Computed values

Compound	Symmetry	System	Functional	Remark	Result	lab value
VMnC	I-4m2, no. 119	(100) face, 5.9 Å film	PW91	doubtful: it includes the strain energy of another functional's geometry	surface energy γ 2.06 J m⁻²	-
Ga3AsSb2	Imm2, no. 44	(010) face, 12.7 Å film	DFT-PBEsol	-	ionization potential (IP) 4.56 eV	-
TiSiGe	F222, no. 22	(110) face, 8.5 Å film	DFT-PBE	-	workfunction 3.99 eV	-
ordered GaP0.4As0.6	Imm2, no. 44	-	DFT-PBE	-	hole effective mass m_h* harmonically averaged over directions 0.139 m_0	-
HfNi4AsP	Cmmm, no. 65	-	DFT (r2SCAN)	-	mass density 9.880 g/cm³; nearest-neighbor distance averaged over all atoms 2.314 Å; unit-cell edge length a 9.820 Å; unit-cell parameter b 9.840 Å; lattice parameter c 3.612 Å; average bond length from As to its 6 closest atoms 2.332 Å	-
SrH2	-	(001) film, about 14 Å thick, with F for the outermost H	r²SCAN+D4	-	electron affinity (EA) 0.75 eV	-
Al5InP5As	R3	-	PET-OMAD-S (machine-learned potential)	-	elastic stiffness coefficient c44 32.17 GPa; highest zone-center phonon frequency of the computed cell 431.3 cm-1; energy of mixing ΔE_mix (reference states: In6P5As and Al6P5As, both in space group R3) 4.709 meV per atom; ν_VRH 0.290; empirically estimated Vickers hardness 5.706 GPa; polycrystalline longitudinal elastic wave velocity v_l 6.442 km/s	-
rock-salt PbTe	-	(001) face, 16.1 Å film	DFT-PBEsol	-	surface energy γ 0.25 J m⁻²	-
TaNb2W3C5	Cm, no. 8	-	DFT-PBEsol	-	volume per atom 11.4 A^3/atom	-
half-Heusler MgAuSn	-	neutral vacant magnesium site (Va_Mg), 24-atom cell	DFT-PBE	doubtful	average DOS within approximately ±0.4 eV of the Fermi level 0.379 states/eV per atom	-
CaCuPt4	Cmmm, no. 65	-	PET-OMAD-S (machine-learned potential)	-	VRH shear modulus G 68.19 GPa; Young's modulus E in the Hill approximation 179.4 GPa; highest zone-center phonon frequency of the computed cell 264.1 cm-1; energy of mixing ΔE_mix (reference states: CaCu5 and CaPt5, both in space group P6/mmm) -55.70 meV per atom; ν_VRH 0.316; polycrystalline longitudinal elastic wave velocity v_l 4.202 km/s	-
ordered W0.5Mo0.5Se2	C2/m, no. 12	-	SevenNet-0+D3(BJ) (machine-learned potential)	-	volume per atom 20.1 A^3/atom	-
BiPO4	Cmcm	(001) surface, 14.4 Å film	DFT-PBEsol	-	surface energy γ 0.35 J m⁻²	-
Si2CGe	Pmm2	-	GFN1-xTB (tight binding)	-	average DOS within approximately ±0.4 eV of the Fermi level 0.155 states/eV per atom	-
CeTiS2	R-3m, no. 166	(11-20) face, 7.5 Å film	DFT-PBEsol	-	average DOS within approximately ±0.2 eV of the Fermi level 2.151 states/eV per atom	-
lautite (CuAsS)	Pnma	(001) surface, 5.5 Å film	DFT (r2SCAN)	doubtful: it includes the strain energy of another functional's geometry	surface energy γ 0.92 J m⁻²	-
Cd2SeSO8	Pm, no. 6	substitutional silver impurity at the cadmium site (Ag_Cd) (site 2 of 2), 1 in 4	DFT (r2SCAN)	-	calculated largest spacing between adjacent energy levels near the Fermi level 1.689 eV; calculated energy gap between occupied and unoccupied states 0.025 eV	-
NiCu	Pm-3m, no. 221	-	PET-OMat-S (machine-learned potential)	-	volume per atom 11.2 A^3/atom	-
ordered Hf0.5Ti0.5B2	P6/mmm, no. 191	substitutional silver impurity at the titanium site (Ag_Ti), 1 in 4	DFT-PBEsol	-	substitution energy 6.57 eV	-
thortveitite-type Cd2As2O7	C2/m	(110) surface, 5.6 Å film	HSE06@PBE	-	calculated direct band gap 3.766 eV	-
ordered PtS0.4Se1.6	P1, no. 1	substitutional chromium impurity at the platinum site (Cr_Pt) (site 1 of 5), 1 in 10	rVV10	-	unit-cell edge length a 3.768 Å; unit-cell parameter b 5.173 Å; lattice parameter c 16.44 Å; average distance from the dopant site to its 6 nearest neighbors 2.530 Å; volumetric strain based on volume per atom -0.254 %	-
CaCuP	P63/mmc, no. 194	(11-20) face, 4.0 Å film	rev-vdW-DF2	doubtful: it includes the strain energy of another functional's geometry	surface energy γ 1.19 J m⁻²	-
rock-salt TiN	-	(001) face, 6.3 Å film	DFT-PBEsol	-	workfunction 2.92 eV	TiN (Fm-3m): work function = 3.74 eV
rhombohedral YOF	-	(0001) face, 18.8 Å film	PET-OMAD-S (machine-learned potential)	-	surface energy γ 1.12 J m⁻²	-
ordered Mg0.5Zn0.5O	R3m, no. 160	(11-20) face, 9.8 Å film	DFT (r2SCAN)	doubtful: it includes the strain energy of another functional's geometry	surface energy γ 1.30 J m⁻²	-
Ga3PAs2	P3m1, no. 156	substitutional germanium impurity at the phosphorus site (Ge_P) (site 1 of 2), 1 in 6	DFT-PBEsol	-	unit-cell edge length a 3.961 Å; lattice parameter c 19.37 Å; average distance from the dopant site to its 4 nearest neighbors 2.420 Å; volumetric strain based on volume per atom 0.694 %	-
WRuIr2O8	Cmmm, no. 65	neutral carbon interstitial defect (C_i), 24-atom cell	optB88-vdW	-	average DOS within approximately ±0.4 eV of the Fermi level 0.308 states/eV per atom	-
TaVSb2O10	Cm, no. 8	-	DFT-PBEsol	-	hole effective mass m_h* harmonically averaged over directions 2.140 m_0	-
CdCuGe	Ima2, no. 46	(010) face, 9.5 Å film	DFT-PBE	-	calculated band gap 0.00 eV	-
HfVS4	P2/m	-	PBE+D3(BJ)	-	average DOS within approximately ±0.4 eV of the Fermi level 0.479 states/eV per atom; degree of spin polarisation around E_F 70.22 %; largest atomic spin magnetic moment 1.033 μB	-
Cd2HgS2Te	P3m1, no. 156	(11-20) face, 4.3 Å film	DFT-PBE	-	calculated band gap 2.01 eV	-
w-BN	P63mc	C substituting for N, 1 in 18	DFT-PBEsol	-	unit-cell edge length a 2.547 Å; lattice parameter c 4.222 Å; average distance from the dopant site to its 4 nearest neighbors 1.581 Å; volumetric strain based on volume per atom 0.798 %	-